WV8 (I4/mmm)
functional: r2SCAN
mean Bader effective charge QB of V: 0.15 e
mean Bader effective charge QB of W: -1.21 e